nickel disilicide in I4/mcm, keeping the NiAl2 lattice; HISS; density of states within about 0.2 eV of the Fermi level: 0.248 states/eV per atom
Hf2TiC3 in I4/mmm; r²SCAN; density of states within about 0.2 eV of the Fermi level: 0.122 states/eV per atom; shear modulus (Hill average): 190.9 GPa; Young's modulus (Hill average): 457.1 GPa; elastic constant C11: 505.8 GPa; elastic constant C12: 134.1 GPa; elastic constant C13: 113.6 GPa
W2RuPt in Pmmm; r2SCAN+rVV10; density of states within about 0.2 eV of the Fermi level: 0.503 states/eV per atom; mean Fermi velocity: 5.467 10⁵ m/s
Cu3ScS4 in Cmmm; vdW-DF-C09; density of states within about 0.2 eV of the Fermi level: 0.525 states/eV per atom